We ran DFT-HSE06 on Co2Pd2Ni3 (Cm) (+1.5% shear deformation between [010] and [100]) and found that its D(E) averaged from about 0.2 eV below to about 0.2 eV above E_F is 0.316 states/eV per atom, its spin polarization near the Fermi level is -34.02 % and its maximum spin magnetic moment on a single atom is 2.295 μB.
When Cr2RhPt (Cmmm) is calculated with PBEsol+SOC (remark: not the ground state; doubtful), the D(E) averaged from about 0.2 eV below to about 0.2 eV above E_F is 1.222 states/eV per atom.
When GeSn6C (R3m) (P = 8 GPa) is calculated with SCAN, the D(E) averaged from about 0.2 eV below to about 0.2 eV above E_F is 0.303 states/eV per atom.
We ran SCAN on hcp Cu (under biaxial strain of +1.5% in the (0001) plane) and found that its D(E) averaged from about 0.2 eV below to about 0.2 eV above E_F is 0.312 states/eV per atom and its Fermi velocity averaged over the Fermi surface is 9.952 10⁵ m/s.
We ran HSE12s on FeB (P-6m2) (+1.5% strain along [1-100], no Poisson relaxation) (remark: doubtful: the run may have ended in a false, metastable or unconverged electronic or spin state) and found that its D(E) averaged from about 0.2 eV below to about 0.2 eV above E_F is 0.291 states/eV per atom, its Fermi velocity averaged over the Fermi surface is 5.368 10⁵ m/s, its E(ε) − E(0) is 2.999 meV atom⁻¹ and its tension-positive uniaxial stress is 8.086 GPa.
When Lu3Si7 (Cmmm) is calculated with DFT-r2SCAN, the D(E) averaged from about 0.2 eV below to about 0.2 eV above E_F is 0.216 states/eV per atom.
We ran DFT-PBEsol on NiRh3Co4 (P4mm) (-2.25% strain along [110], no Poisson relaxation) and found that its D(E) averaged from about 0.2 eV below to about 0.2 eV above E_F is 1.431 states/eV per atom, its spin polarization near the Fermi level is -19.44 %, its maximum spin magnetic moment on a single atom is 1.637 μB and its tension-positive uniaxial stress is -9.042 GPa.
We ran DFT-r2SCAN on NbWAgCu (Pmm2) and found that its D(E) averaged from about 0.2 eV below to about 0.2 eV above E_F is 0.634 states/eV per atom and its Fermi velocity averaged over the Fermi surface is 4.485 10⁵ m/s.
When ZnSe2 (Fm-3m) is calculated with WC, the D(E) averaged from about 0.2 eV below to about 0.2 eV above E_F is 0.576 states/eV per atom and the Fermi velocity averaged over the Fermi surface is 8.970 10⁵ m/s.
When V3Cr3Ge2 (R32) (-0.8% biaxial strain in the (0001) plane) is calculated with DFT-PBEsol, the D(E) averaged from about 0.2 eV below to about 0.2 eV above E_F is 0.476 states/eV per atom, the E(ε) − E(0) is 2.123 meV atom⁻¹ and the average in-plane normal stress (+ tensile, − compressive) is -3.541 GPa.
When ordered Sr0.5Ca0.5PdAl2Si (C2) is calculated with optB88-vdW, the D(E) averaged from about 0.2 eV below to about 0.2 eV above E_F is 0.280 states/eV per atom.
When SrAgAs (P-6m2) is calculated with rSCAN, the D(E) averaged from about 0.2 eV below to about 0.2 eV above E_F is 0.121 states/eV per atom.
When Pb2RuTaO6 (P4/mmm) (under biaxial strain of +1% in the (110) plane) is calculated with DFT-PBEsol, the D(E) averaged from about 0.2 eV below to about 0.2 eV above E_F is 0.297 states/eV per atom, the spin polarization near the Fermi level is -40.80 %, the maximum spin magnetic moment on a single atom is 0.562 μB, the E(ε) − E(0) is 1.972 meV atom⁻¹ and the average in-plane normal stress (+ tensile, − compressive) is 2.726 GPa.
When Ti2GaC (R3m) is calculated with DFT-HSE06, the D(E) averaged from about 0.2 eV below to about 0.2 eV above E_F is 0.224 states/eV per atom and the Fermi velocity averaged over the Fermi surface is 5.951 10⁵ m/s.
We ran DFT-r2SCAN on ZrCd2Sb (I-4m2) and found that its D(E) averaged from about 0.2 eV below to about 0.2 eV above E_F is 0.478 states/eV per atom, its Fermi velocity averaged over the Fermi surface is 4.410 10⁵ m/s, its G_Hill is 39.39 GPa, its aggregate Young's modulus Y (VRH) is 102.6 GPa, its elastic stiffness c11 is 122.7 GPa and its elastic stiffness c12 is 80.93 GPa.
We ran DFT-PBEsol on D019 MoCo3 (P6_3/mmc) (-3% uniaxial deformation along [1-100]) and found that its D(E) averaged from about 0.2 eV below to about 0.2 eV above E_F is 0.861 states/eV per atom, its spin polarization near the Fermi level is 1.38 %, its maximum spin magnetic moment on a single atom is 0.308 μB, its E(ε) − E(0) is 13.43 meV atom⁻¹ and its tension-positive uniaxial stress is -12.93 GPa.